Computed values

crystal; space group; case; functional; remark; energy of formation [eV]
Ba2VPO7; Cm; neutral O vacancy (site 1 of 5), 33-atom cell, from the pure elements; r2SCAN+rVV10; -; 5.22
Ta₃NbW₄; Pmmm; neutral Nb_Ta (site 1 of 2), 32-atom supercell, referenced to the pure elements; PET-OMAD-S (machine-learned potential); -; 0.12
In₈Te₂Se₃S₃; -; neutral In_Se (site 2 of 3) in a sheet, 32-atom supercell, referenced to the pure elements; HSE06; doubtful: it includes the strain energy of another functional's geometry; 2.83
W₂TiMoTe₈; Pmm2; neutral Te_W (site 1 of 2), 24-atom supercell, referenced to the pure elements; r2SCAN+rVV10; -; 2.58
Ba₂Au₃Sn₄Ge; P4̄m2; neutral Ge_Sn (site 1 of 3), 30-atom supercell, referenced to the pure elements; r2SCAN; -; 0.43
BaSr₂Mg; C2/m; neutral Cᵢ, 32-atom supercell, referenced to the pure elements; HSE06; doubtful: it includes the strain energy of another functional's geometry; 1.74
Zr₆PtGe₂; P31m; neutral V_Zr (11-fold site), 27-atom supercell, referenced to the pure elements; PBEsol; -; 3.39
AuSn2Sb; R-3m; neutral Au-on-Sn antisite, 28-atom cell, from the pure elements; HSE06; doubtful: it includes the strain energy of another functional's geometry; 0.32
Au4In3Sb3; P3m1; neutral Au vacancy (site 4 of 4), 30-atom cell, from the pure elements; r2SCAN+SOC; doubtful: it includes the strain energy of another functional's geometry; 0.45
ZrNbGa; P4/nmm; neutral Nb-on-Zr antisite, 24-atom cell, from the pure elements; PET-OMAD-S (machine-learned potential); -; 0.70
HfNbZn₂; P4/mmm; neutral V_Zn, 32-atom supercell, referenced to the pure elements; mBEEF; doubtful: it includes the strain energy of another functional's geometry; 2.33
Y₂Pd₂Ga₃; C2/m; neutral V_Ga (6-fold site), 28-atom supercell, referenced to the pure elements; MS-B86bl; doubtful: it includes the strain energy of another functional's geometry; 2.00